{"compound": "BC2N", "space_group": "P222_1", "system": "-2.4% biaxial strain parallel to (010)", "method": "PET-MAD-S 1.6 (machine-learned potential)", "elastic strain energy [meV/atom]": 20.14, "average in-plane stress (σxx + σyy)/2 (tensile > 0) [GPa]": -24.03}
{"compound": "sodium titanium oxide Na2TiO3", "space_group": "C2/c", "system": "+0.5% uniaxial strain parallel to [001]", "method": "PET-OMAD-S (machine-learned potential)", "elastic strain energy [meV/atom]": 0.135, "uniaxial stress (+ tensile, − compressive) [GPa]": 0.802}
{"compound": "Sn2GeSiO8", "space_group": "Pmmm", "system": "+1% biaxial strain parallel to (100)", "method": "rigid-ion Morse (force field)", "elastic strain energy [meV/atom]": 2.833, "average in-plane stress (σxx + σyy)/2 (tensile > 0) [GPa]": 4.259}
{"compound": "In6TeSSe4", "system": "two-dimensional structure, +3.2% in-plane uniaxial strain perpendicular to the shortest lattice vector, other dimensions fixed", "method": "r2SCAN meta-GGA", "elastic strain energy [meV/atom]": 6.039, "σ2D (uniaxial, tensile positive) [N/m]": 1.691}
{"compound": "Pd6GeSi2", "space_group": "P-62m", "system": "+3% biaxial strain parallel to (0001)", "method": "r2SCAN meta-GGA", "remark": "doubtful", "elastic strain energy [meV/atom]": 6.425}
{"compound": "Bi2Sb2Se3Te3", "space_group": "R3m", "system": "-1% biaxial strain parallel to (0001)", "method": "PBE+D3(BJ)", "elastic strain energy [meV/atom]": 1.480, "average in-plane stress (σxx + σyy)/2 (tensile > 0) [GPa]": -0.795}
{"compound": "Sb2Te3", "space_group": "R-3m", "system": "+2% biaxial strain parallel to (0001)", "method": "PBEsol+D3(BJ)", "elastic strain energy [meV/atom]": 5.822, "average in-plane stress (σxx + σyy)/2 (tensile > 0) [GPa]": 1.452}
{"compound": "Sc3PbC", "space_group": "Pm-3m", "system": "+1.5% biaxial strain in the (001) plane", "method": "PET-MAD-S 1.6 (machine-learned potential)", "elastic strain energy [meV/atom]": 5.641, "average in-plane stress (σxx + σyy)/2 (tensile > 0) [GPa]": 3.050}
{"compound": "Bi2TeSe", "space_group": "P3m1", "system": "-3% uniaxial strain parallel to [1-100]", "method": "GFN1-xTB (tight binding)", "elastic strain energy [meV/atom]": 3.143, "uniaxial stress (+ tensile, − compressive) [GPa]": -1.147}
{"compound": "cubic GaN", "system": "+0.75% biaxial strain parallel to (001)", "method": "GFN1-xTB (tight binding)", "elastic strain energy [meV/atom]": 0.678, "average in-plane stress (σxx + σyy)/2 (tensile > 0) [GPa]": 1.105}
{"compound": "Sn2Ge2STe3", "space_group": "Cm", "system": "(010) biaxial strain, ε∥ = +2%, ε⊥ = 0", "method": "PET-MAD-S 1.6 (machine-learned potential)", "elastic strain energy [meV/atom]": 4.604, "average in-plane stress (σxx + σyy)/2 (tensile > 0) [GPa]": 1.218}
{"compound": "Cd2Zn3S4Se", "space_group": "R3m", "system": "(0001) biaxial strain, ε∥ = -3.6%, ε⊥ = 0", "method": "PET-OMat-S (machine-learned potential)", "elastic strain energy [meV/atom]": 26.19, "average in-plane stress (σxx + σyy)/2 (tensile > 0) [GPa]": -5.449}
{"compound": "lithium niobate-type TiFeO3", "system": "+2.25% biaxial strain parallel to (0001)", "method": "PET-OMat-S (machine-learned potential)", "elastic strain energy [meV/atom]": 9.946, "average in-plane stress (σxx + σyy)/2 (tensile > 0) [GPa]": 6.558}
{"compound": "Ni-Pt-Pd-Au compound NiPt3Pd2Au2", "space_group": "Fmm2", "system": "+1.5% biaxial strain parallel to (010)", "method": "EAM (force field)", "elastic strain energy [meV/atom]": 6.587, "average in-plane stress (σxx + σyy)/2 (tensile > 0) [GPa]": 4.523}
{"compound": "lanthanum iron aluminum oxide La3FeAl2O9", "space_group": "P4/mmm", "system": "[001] axis strained by +2%, remaining dimensions unchanged", "method": "PET-OMat-S (machine-learned potential)", "elastic strain energy [meV/atom]": 3.689, "uniaxial stress (+ tensile, − compressive) [GPa]": 5.031}
{"compound": "sodium hydride NaH", "space_group": "Fm-3m", "system": "+1% biaxial strain parallel to (001)", "method": "DFT (PBE)", "elastic strain energy [meV/atom]": 0.395, "average in-plane stress (σxx + σyy)/2 (tensile > 0) [GPa]": 0.473}
{"compound": "rhombohedral BiAlO3", "space_group": "R3c", "system": "-1% biaxial strain in the (0001) plane", "method": "r2SCAN meta-GGA", "elastic strain energy [meV/atom]": 3.242, "average in-plane stress (σxx + σyy)/2 (tensile > 0) [GPa]": -4.429}
{"compound": "barium cadmium arsenide Ba3Cd2As4", "space_group": "C2/m", "system": "-3.6% uniaxial strain parallel to [010]", "method": "DFT (PBE)", "elastic strain energy [meV/atom]": 7.555, "uniaxial stress (+ tensile, − compressive) [GPa]": -2.136}
{"compound": "lithium tantalum niobium oxide Li2TaNbO6", "space_group": "R3", "system": "-1% uniaxial strain parallel to [0001]", "method": "PET-OMat-S (machine-learned potential)", "elastic strain energy [meV/atom]": 0.656, "uniaxial stress (+ tensile, − compressive) [GPa]": -1.949}
{"compound": "B3PAs2", "space_group": "Imm2", "system": "(100) biaxial strain, ε∥ = +2.4%, ε⊥ = 0", "method": "rev-vdW-DF2", "elastic strain energy [meV/atom]": 16.80, "average in-plane stress (σxx + σyy)/2 (tensile > 0) [GPa]": 8.072}
{"compound": "Ta-W compound TaW7", "space_group": "P2/m", "system": "-1.5% uniaxial strain parallel to [001]", "method": "EAM (force field)", "elastic strain energy [meV/atom]": 4.276, "uniaxial stress (+ tensile, − compressive) [GPa]": -5.695}
{"compound": "Gd2Mo2O7", "space_group": "Fd-3m", "system": "+0.5% uniaxial strain along [001]", "method": "PET-OMat-S (machine-learned potential)", "elastic strain energy [meV/atom]": 0.227, "uniaxial stress (+ tensile, − compressive) [GPa]": 1.030}
{"compound": "In2TeS", "space_group": "Fmmm", "system": "+1.6% biaxial strain parallel to (001)", "method": "PET-MAD-S 1.6 (machine-learned potential)", "elastic strain energy [meV/atom]": 2.182, "average in-plane stress (σxx + σyy)/2 (tensile > 0) [GPa]": 0.736}
{"compound": "WO3", "space_group": "Im-3", "system": "+1.8% shear strain between [001] and [110]", "method": "PET-OMat-S (machine-learned potential)", "elastic strain energy [meV/atom]": 1.352, "τ [GPa]": 1.268}